Simulation summary

monoclinic Sb₃GaSe₄Te₂ in Cm, No. 8, sheet, 2 layers / rev-vdW-DF2 (remark: doubtful) / work function: 4.97 eV